{"compound": "Ag₃NO₃Se", "space_group": "R3c", "system": "+1.5% uniaxial deformation along [11̄00]", "method": "PET-MAD-S 1.6 (machine-learned potential)", "energy relative to the unstrained cell [meV/atom]": 0.144, "uniaxial stress, positive in tension [GPa]": 0.255}